{"formula": "Ir substituted for one Si atom 5.1 Å below the Si-terminated C49-TiSi2(021) surface", "case": "axes a < c < b", "xc": "rev-vdW-DF2", "remark": "this method missed its lab check on pure metals; the real surface would probably be partly covered by its own adatoms", "substitution energy of Ir for Si relative to bulk Ir and bulk Si [eV]": 0.21}
{"formula": "In in place of one N atom 4.3 Å below the TiN(100) surface", "xc": "r2SCAN+rVV10 on rescaled rev-vdW-DF2 geometries", "remark": "the same calculation in rev-vdW-DF2 missed its lab check on pure metals; run without spin, though it may be magnetic", "substitution energy of In for N, In from gaseous InH3 minus 3/2 H2, N returned to gaseous NH3 minus 3/2 H2 [eV]": 9.15}
{"formula": "Pd_Rh in RhAl(110) (Al/Rh-terminated, site depth 4.3 Å)", "xc": "BEEF-vdW on rescaled rev-vdW-DF2 geometries", "remark": "the same calculation in rev-vdW-DF2 missed its lab check on pure metals", "substitution energy of Pd for Rh relative to bulk Pd and bulk Rh [eV]": 0.66}
{"formula": "Nb substituting for one Ni atom 1.7 Å beneath the (100) surface of ferromagnetic Ni", "xc": "RPBE on rescaled rev-vdW-DF2 geometries", "remark": "the same calculation in rev-vdW-DF2 missed its lab check on pure metals", "Nb-for-Ni substitutional energy E_subst (reference states: pure solid Nb, pure ferromagnetic solid Ni) [eV]": -0.92, "E_seg (vs. equivalent site 5.2 Å deep, negative when this site is preferred) [eV]": -0.22}